DFT results

Q: What does DFT-PBEsol give for C2 Ge3 Si1 in P6_3/mmc, #194?
A: The density of states within about 0.4 eV of the Fermi energy is 0.270 states/eV per atom.